First-principles data

When Zr2TiSe6 (space group P-3m1) is calculated with PBEsol, the density of states N(E) averaged over approximately E_F ± 0.2 eV is 0.486 states/eV per atom.
When NbMo (space group R-3m) (at the lattice parameters of WMo) is calculated with PBEsol, the density of states N(E) averaged over approximately E_F ± 0.2 eV is 0.958 states/eV per atom.
We ran AM05 on InPbO2 (space group P4/mmm) and found that its density of states N(E) averaged over approximately E_F ± 0.2 eV is 0.303 states/eV per atom and its ⟨v_F⟩ is 5.022 10⁵ m/s.
When TiPdZn2 (space group Fm-3m) is calculated with PBEsol, the density of states N(E) averaged over approximately E_F ± 0.2 eV is 0.507 states/eV per atom and the ⟨v_F⟩ is 3.112 10⁵ m/s.
When FeNiB2 (space group Amm2) (+1% [010] uniaxial strain) is calculated with PBEsol, the density of states N(E) averaged over approximately E_F ± 0.2 eV is 0.450 states/eV per atom, the ⟨v_F⟩ is 3.041 10⁵ m/s, the spin polarization near the Fermi level is 5.63 %, the largest atomic spin magnetic moment is 0.939 μB, the energy difference ΔE with respect to the unstrained lattice is 0.582 meV atom⁻¹ and the uniaxial stress σ (positive in tension) is 2.414 GPa.
When delta-AuSn is calculated with r²SCAN, the density of states N(E) averaged over approximately E_F ± 0.2 eV is 0.307 states/eV per atom and the ⟨v_F⟩ is 11.86 10⁵ m/s.
When PdNiGeSi (space group Pmn21) ((100)-plane biaxial strain: +1%) is calculated with PBE, the density of states N(E) averaged over approximately E_F ± 0.2 eV is 0.324 states/eV per atom, the energy difference ΔE with respect to the unstrained lattice is 0.841 meV atom⁻¹ and the mean in-plane stress σ_∥ (positive = tensile) is 0.855 GPa.
When NaLiNbS2 (space group P3m1) is calculated with vdW-DF-cx, the density of states N(E) averaged over approximately E_F ± 0.2 eV is 0.450 states/eV per atom.